Within DD-PBE0 on HSE06 geometries, the Hf(Al)–Ca(Al) pair in α-Al2O3 (charge +2, spin 1, about C1 symmetry, nucleus: O with 3 Al at 1.86 to 1.93 Å and 1 Ca at 2.14 Å, 2.14 Å from the atom with the most spin) is found to have a ¹⁷O isotropic hyperfine coupling constant of -35.7 MHz, a uniaxial hyperfine constant b of the oxygen-17 nucleus (A∥ = a + 2b) of -33.3 MHz, a ¹⁷O quadrupolar coupling constant CQ of -6.17 MHz and an atomic spin population (Voronoi partitioning) of 0.394 electrons.
Sn_Ga with added F near the a-HfO2/a-InGaZnO4 interface (at a depth of 1.1 Å in amorphous InGaZnO4 from interface 1) was studied in HSE06 (remark: one site in one model; a lower state of another sort isn't counted; the passivant doesn't stay bonded at the defect; includes a wider rearrangement of the stack; not checked against measurements), where its Eb(F) referenced to F interstitial 5.0 Å inside a-InGaZnO4, bound > 0, EF = EV of a-InGaZnO4 equals 3.61 eV and its F dissociation energy to interstitial F 5.0 Å into a-InGaZnO4, EF at mid-gap of a-InGaZnO4 equals 0.99 eV.
The etch step (*N)(*O)2Si(NH2) + HF(g) → (*N)(*O)2SiF + NH3(g) (HF replacing NH2, with a neighbouring group of the surface as the proton's relay) on NH2/OH/NH-terminated a-Si2N2O (1.7, 3.4 and 3.4 groups/nm², respectively) (at the Si atom initially bonded to two O (1.63, 1.64 Å) and two N (1.71, 1.72 Å), 1.71 Å bond cleaved, 1.18 nm² surface cell) was studied in r2SCAN+rVV10 (remark: not checked against measurements; its edge-sharing tetrahedra may be unusually reactive; one patch of a glass that a learned potential made; one site of one small amorphous model; the surface is metastable, as it has a lower form), where its energy of the separated products relative to the separated reactants equals -0.91 eV, its ΔE_rxn from isolated reactants to adsorbed products (before desorption) equals -1.29 eV and its E_des of the gaseous product equals 0.38 eV.
the aqueous equilibrium [In(C2HO4)(H2O)5]²⁺ ⇌ [In(C2O4)(H2O)4]⁺ + H2O + H⁺ (ligand, in any protonation state: oxalate) was studied in r2SCAN-D4/SMD//B3LYP-D4 with no outer waters and a literature proton hydration energy (remark: the same calculation in ωB97M-V/SMD missed its lab check; the method's mean absolute error on like measurements is 4.0 log units), where its dissociation constant (pKa, 25 °C) equals -5.0.
Within BEEF-vdW on rev-vdW-DF2 geometries, an ordered monolayer of the alcohol C8H18O (R-OH → RO* + H*, R = octyl, H* on a surface anion) on bare rutile GeO2(110) (3.74 molecules per nm², 2 per cell) (remark: not checked against measurements; sensitive to the slab's thickness; protons moved, so the layer isn't quite the equation's product) is found to have a reaction energy per molecule relative to the uncoated surface and gas-phase molecules (negative = favorable) of -1.56 eV.
Within ωB97M-V//r2SCAN+rVV10, the reaction Sc* + 3 F* + 2 NMe3(g) → Sc vacancy + ScF3(NMe3)2(g) at a top Sc atom (originally bonded to 5 F) on fivefold site of ScF3(100) (1.62 nm² supercell) (remark: not checked against measurements; includes a rearrangement of the surface; the vacancy's form may be peculiar to r2SCAN+rVV10) is found to have a total reaction energy per atom removed of 2.52 eV.
B at the coincidence interface of Cu(111) with Ta-terminated rock-salt TaN(111) (one solute atom per 0.72 nm², matched at 13:9 surface cells, rotated by 13.9°, TaN strained by -2.3% and -2.3%) was studied in r2SCAN (remark: this method missed its lab check; an idealized interface, with no sites tried inside the TaN; the partner has distorted; the conductor would break within itself first), where its change in Griffith work of interfacial separation per solute atom (Rice-Wang, negative if embrittling), solute on the TaN fracture surface equals 0.03 eV and its change in interfacial work of separation ΔW_sep per area, solute on the TaN side after fracture equals 0.01 J/m^2.
Within BEEF-vdW on rev-vdW-DF2 geometries, an ordered monolayer of the thiol C8H18S (R-SH → RS* + ½ H2, R = octyl) on unmodified rhenium (0001) (1-molecule cell, 5.08 molecules/nm²) (remark: not checked against measurements) is found to have a reaction energy per molecule relative to the uncoated surface and gas-phase molecules (negative = favorable) of -2.04 eV and a surface work function prior to functionalisation of 5.22 eV.
Within LC-ωPBE-D3(BJ)/SMD//B3LYP-D4, the aqueous cleavage of the Si-Ge bond of SiH2(GeH3)-GeH3 (a cluster model of SiGe) by HF (no further explicit waters, etchant at 1 mol/L, direct path with no adduct) (remark: this method missed its lab check; the change with temperature is unreliable; ωB97M-V's barriers for Ge and SiGe are far above those from measured etch rates) is found to have a log10 of the Eyring rate constant per bond (s⁻¹) at 80 °C and 1 M etchant of -16.1.
Within DD-r2SCAN, the Ta(Hf) defect in HfZrO4 in Pc, monoclinic (total spin moment of 0 μB in the +1 charge state and 1 μB in the 0 charge state) (remark: such values missed their lab check) is found to have an E(q = +1, Req of q = 0) − E(q = +1, Req of q = +1) of 0.98 eV, a Huang–Rhys factor on the q = +1 potential energy surface, starting from the q = 0 structure of 18, an effective phonon energy ħΩ in charge state +1, along the +1/0 configuration coordinate of 49 meV, an E(q = 0, Req of q = +1) − E(q = 0, Req of q = 0) of 0.91 eV, a Huang–Rhys factor on the q = 0 potential energy surface, starting from the q = +1 structure of 17 and an effective phonon energy ħΩ in charge state 0, along the +1/0 configuration coordinate of 47 meV.
Within TASK on r2SCAN geometries, the F-43m AlP host with tin incorporated at 1.56% of the aluminum lattice positions (3.8×10²⁰ cm⁻³) (regularly spaced neutral dopants, constrained to the pristine r2SCAN cell, no SO coupling) (remark: not checked against measurements) is found to have an EF − EC (rigid-band approximation, undoped host at the same electron concentration) of 0.245 eV and a density of states at EF with the host bands unperturbed and EF shifted to give the same electron concentration of 2.5e+21 per eV per cm³.
Within r2SCAN, an O atom (bonded to 1 In and 2 Ga at 1.90 to 2.09 Å) in a-InGaO (In:Ga = 1:2) (quenched sample no. 8, free of defects) (remark: such values missed their lab check; a learned potential made the glass) is found to have a ¹⁷O NMR quadrupolar coupling parameter C_Q of 4.93 MHz and a quadrupole asymmetry parameter η of 0.42.
Within r2SCAN, O trapped at a vacancy of C in Ta2C in P-3m1 (O next to 6 Ta, including the vacancy's formation, O taken from H2O with release of H2, removed C referred to the pure element) (remark: not checked against measurements) is found to have a heat of solution without zero-point correction of 1.35 eV and a solution energy E_sol including zero-point energy of 1.12 eV.
the ligand-exchange pathway from TaH3F2 + SiH4 to TaH4F + SiH3F in the gas phase was studied in ωB97M-V//ωB97X-D3(BJ), where its Eckart tunnelling correction κ for the highest-energy TS at 100 °C equals 1, its Eckart tunnelling correction κ for the highest-energy TS at 200 °C equals 1, its Eckart tunnelling correction κ for the highest-energy TS at 300 °C equals 1 and its Eckart tunnelling correction κ for the highest-energy TS at 400 °C equals 1.
Within r2SCAN, N on Si's site near the interface of SiO2 on Si(001) (model 3) (3.9 Å into the Si from interface 1) (remark: one site in one model; the same calculation in HSE06 missed its lab check) is found to have an Et − Ev (0/-1), Si of 0.45 eV.
The band of the bend of CH bonded to two C and Hf (mixed with the C-C stretch of CH bonded to two C and Hf; the highest in wavenumber of 7 such; 2 modes per cell) at the reacting site after the step O-H* + Hf(MeCp)2Me(OMe) → O-Hf(MeCp)Me(OMe)* + MeCpH on hydroxylated α-cristobalite SiO2(101) (single silanols, 4.9 OH/nm²) (1.6 nm² surface cell) was studied in r2SCAN+rVV10 (remark: such values missed their lab check in r2SCAN+rVV10; the product may have lower forms), where its lowest harmonic normal-mode frequency within the band equals 1422 cm-1 and its harmonic frequency ω of the band's highest-frequency mode equals 1435 cm-1.